Simulation summary

## CoPt2Pd5 (I4/mmm)
r²SCAN results
highest spin magnetic moment among all atomic sites: 2.349 μB